DFT results

PBEsol gives CsRbScInO4 (P2/m) a calculated E_g (direct) of 2.829 eV.
r²SCAN gives A15 Nb3Ir a bulk elastic modulus of 236 GPa.
r²SCAN gives Ni2InSb (P-6m2) a 300 K lattice-scattering resistivity in the basal plane of 5.760 μΩ cm, a c-axis electron-phonon resistivity at 300 K of 19.26 μΩ cm, an electron-phonon interaction constant lambda of 0.272 and an electron mean free path λ (300 K) of 12.94 nm.
SG4 gives Lu2SiGeS2 (P-4m2) a density of states within about 0.4 eV of the Fermi energy of 0.294 states/eV per atom and a mixing energy relative to LuGeS and LuSiS in the P4/nmm structure of 3.660 meV per atom.